When Sc5PtZn4 in P4/mmm is calculated with r2SCAN, the shortest Sc–Pt distance is 2.84 Å and the shortest Sc–Zn distance is 2.86 Å.
When C14H14F6N2O6S2 in P-1 is calculated with r²SCAN+rVV10, the shortest H–N distance is 1.04 Å, the shortest C–H distance is 1.08 Å, the shortest C–F distance is 1.34 Å, the shortest C–N distance is 1.34 Å, the C–C nearest-neighbor distance is 1.37 Å and the shortest O–S distance is 1.45 Å.
We ran r²SCAN+rVV10 on CaGeBr in R-3m and found that its Ge–Ge nearest-neighbor distance is 2.56 Å and its shortest Ca–Br distance is 2.86 Å.
When orthorhombic IrGa3 in No. 44 is calculated with r2SCAN, the shortest Ir–Ga distance is 2.53 Å and the Ga–Ga nearest-neighbor distance is 2.58 Å.